First-principles data

- cubic Y2O3 (space group Ia-3), Fe on Y's site, charge 0, spin 5/2, on the Y site with 6 O at a mean 2.28 Å, about S6 symmetry, nucleus: Fe with 6 O at 2.12 to 2.13 Å, part of the defect and with the most spin: r2SCAN on HSE06 geometries (remark: transition-metal guests' couplings missed their lab check; the orbital term is left out, and may be large) ⁵⁷Fe isotropic HFC constant -16.6 MHz, anisotropic ⁵⁷Fe hyperfine coupling constant b (A∥ = a + 2b) -0.09 MHz
- gallium nitride, Fe_Ga-Ca_Ga complex, charge -1, spin 5/2, about Cs symmetry, nucleus: Fe with 4 N at 1.89 to 2.00 Å, part of the defect and with the most spin: PBEsol on HSE06 geometries (remark: transition-metal guests' couplings missed their lab check; the orbital term is left out, and may be large) ⁵⁷Fe isotropic HFC constant -11.2 MHz, anisotropic ⁵⁷Fe hyperfine coupling constant b (A∥ = a + 2b) -0.34 MHz